Calculated properties

## NbMn4Al (space group F-43m, No. 216)
DFT (r2SCAN) results
remark: metallic, and in good metals electrons carry most of the heat
bulk over shear modulus: 1.38
longitudinal sound speed: 5.69 km/s
transverse sound speed: 3.46 km/s
mean sound speed: 3.82 km/s
Debye temperature: 479 K
minimum lattice thermal conductivity: 1.2 W/(m K)

## La2N (space group P-3m1, No. 164)
r2SCAN+rVV10 results
reflectance (450 nm): 16 %
reflectance (550 nm): 42 %
reflectance (633 nm): 53 %
reflectance (650 nm): 53 %

## TaNi2Cu (space group Pmmn, No. 59)
DFT (r2SCAN) results
field gradient Vzz (Ta): -4.72 ×10²¹ V/m²
field gradient's asymmetry (Ta): 0.51
quadrupole coupling size (Ta): 362 MHz
highest NQR line (Ta): 75.5 MHz
field gradient Vzz (Ni): 2.43 ×10²¹ V/m²
field gradient's asymmetry (Ni): 0.94

## CaAg2F8 (space group I422, No. 97)
r2SCAN shifted to the HSE06 gap results
refractive index at long wavelengths: 1.71
electronic permittivity: 2.92
refractive index at 589 nm: 1.76
birefringence at long wavelengths: 0.152
birefringence at 589 nm: 0.173
Abbe number: 19

## Au4In3Sb (space group Pmm2, No. 25)
DFT (r2SCAN) results
volume: 21.6 Å³ per atom

## Mg2Si (space group P4/nmm)
DFT (r2SCAN) results
interband ε2 (0.5 eV): 3.7
interband ε2 (0.75 eV): 2.0
interband ε2 (1 eV): 1.0
interband ε2 (1.25 eV): 1.8
interband ε2 (1.5 eV): 5.7
interband ε2 (2 eV): 22

## Ti3TaAl2C2 (space group P3m1)
DFT (r2SCAN) results
electrons per atom (filled shells, Ti 3d): 2.8
band centre from the Fermi level (filled shells, Ti 3d): -2.24 eV
electrons per atom (filled shells, Ta 5d): 3.9
band centre from the Fermi level (filled shells, Ta 5d): -3.03 eV
electrons per atom (filled shells, Al 3p): 2.3
band centre from the Fermi level (filled shells, Al 3p): -2.68 eV

## Y4Mg3Ag (space group P4/mmm)
DFT (r2SCAN) results
net magnetic moment: 0.09 μB per atom

## LaPTe (space group P2_1/m, No. 11)
r2SCAN+rVV10 results
mean interband ε2 from 800 to 2500 nm: 9.6

## Li2CuF4 (space group P4_122, No. 91)
r2SCAN+U results
field gradient Vzz (Cu): -24.1 ×10²¹ V/m²
field gradient's asymmetry (Cu): 0.05
quadrupole coupling size (Cu): 128 MHz
highest NQR line (Cu): 64.0 MHz

## Pu2ClF6 (space group Immm)
r2SCAN+U results
site moments (Pu): 4.03 μB
site moments (Cl): -0.04 μB

## Gd2Ru2O7 (space group Fd-3m, No. 227)
DFT (r2SCAN) results
electron density of states mass: 1.2 m_e
effective density of conduction states at 300 K: 3.4e+19 per cm³
distance to the next conduction band of its spin: 0.25 eV
hole mass: 2.3 m_e
hole density of states mass: 2.1 m_e
effective density of valence states at 300 K: 7.5e+19 per cm³

## C8H5F3N2 (space group P3_2, No. 145)
r2SCAN+rVV10 results
bulk over shear modulus: 2.57
longitudinal sound speed: 3.22 km/s
transverse sound speed: 1.63 km/s
mean sound speed: 1.82 km/s
Debye temperature: 250 K
minimum lattice thermal conductivity: 0.76 W/(m K)

## Mn2Au8In (space group C2/m, No. 12)
DFT (r2SCAN) results
mean Bader basin volume (Mn): 11.2 Å³
mean Bader basin volume (Au): 19.3 Å³
mean Bader basin volume (In): 15.4 Å³

## NbCo4Pt (space group F-43m, No. 216)
DFT (r2SCAN) results
density: 11.5 g/cm³

## Cs6AuBr3F2 (space group C2/m, No. 12)
r2SCAN+rVV10 results
volume: 38.5 Å³ per atom

## CePaV2O8 (space group C2)
r2SCAN+U results
nearest neighbours (V–O): 1.85 Å
nearest neighbours (Pa–O): 2.15 Å
nearest neighbours (Ce–O): 2.26 Å

## TlSr3RhO6 (space group R-3c)
DFT (r2SCAN) results
mean electron effective mass: 0.60 electron masses

## CeGdCu2O2S2 (space group P4mm)
DFT (r2SCAN) results
nearest neighbours (Gd–O): 2.26 Å
nearest neighbours (Ce–O): 2.33 Å
nearest neighbours (Cu–S): 2.39 Å

## Mn4O7F (space group Pc, No. 7)
r2SCAN+U results
magnetisation: 1.31 T
spin polarisation at Fermi level: 100 %

## Fe5V14O32 (space group P1, No. 1)
r2SCAN+U results
electrons per atom (filled shells, Fe 3d): 5.8
band centre from the Fermi level (filled shells, Fe 3d): -5.98 eV
electrons per atom (filled shells, V 3d): 3.0
band centre from the Fermi level (filled shells, V 3d): -3.73 eV
electrons per atom (filled shells, O 2p): 5.0
band centre from the Fermi level (filled shells, O 2p): -4.81 eV

## TiRh2Cd (space group P4/mmm, No. 123)
DFT (r2SCAN) results
states at the Fermi level per eV per atom of its element (Ti 3d): 0.22
states at the Fermi level per eV per atom of its element (Rh 4d): 0.18
states at the Fermi level per eV per atom of its element (Cd 4d): 0.002

## α-NaFeO2-type SrHfN2
r2SCAN shifted to the HSE06 gap results
calculated onset above band gap: 0.67 eV
onset of direct absorption at 10 per μm: 2.06 eV
direct absorption at 589 nm: 12 per μm
efficiency of an ideal solar cell 0.5 μm thick by direct absorption: 14.4 %

## BiCrO4Cl (space group C2/m, No. 12)
r2SCAN shifted to the HSE06 gap results
onset of direct absorption at 1 per μm: 3.36 eV
calculated onset above band gap: 0.19 eV
onset of direct absorption at 10 per μm: 3.52 eV
direct absorption at 589 nm: 0.00 per μm
efficiency of an ideal solar cell 0.5 μm thick by direct absorption: 1.8 %

## Pt3In2Ga2 (space group C2/m, No. 12)
DFT (r2SCAN) results
electrons per atom (filled shells, Pt 5d): 9.0
band centre from the Fermi level (filled shells, Pt 5d): -3.82 eV
electrons per atom (filled shells, In 5s): 1.1
band centre from the Fermi level (filled shells, In 5s): -5.76 eV
electrons per atom (filled shells, In 5p): 1.9
band centre from the Fermi level (filled shells, In 5p): -4.01 eV

## Ca2PbO4 (space group Pbam, No. 55)
DFT (r2SCAN) results
electron density of states mass: 0.41 m_e
effective density of conduction states at 300 K: 6.5e+18 per cm³
distance to the next conduction band: 1.10 eV
hole mass: 2.3 m_e
hole density of states mass: 2.7 m_e
effective density of valence states at 300 K: 1.1e+20 per cm³

## BiSb (space group Imm2, No. 44)
hybrid DFT (HSE06) results
calculated band gap: 0.00 eV

## La2CoCu (space group P4/mmm, No. 123)
DFT (r2SCAN) results
mean interband ε2 from 800 to 2500 nm: 25

## Ca2AgHgF8 (space group P-1, No. 2)
r2SCAN shifted to the HSE06 gap results
refractive index at 589 nm (at 46° from b): 1.56
refractive index at 589 nm (at 43° from c): 1.66
refractive index at 589 nm (at 44° from b): 1.73

## Al6C3N2 (space group R-3m, No. 166)
GW (G0W0 from HSE06) results
calculated band gap: 1.04 eV

## NbMnIrAl (space group F-43m, No. 216)
DFT (r2SCAN) results
states at Fermi level with spin-orbit coupling: 0.02 per eV per atom
cohesive energy with spin-orbit coupling: 5.43 eV/atom

## Ra2YBiO6 (space group Fm-3m, No. 225)
DFT (r2SCAN) results
highest NQR line (O): 1.54 MHz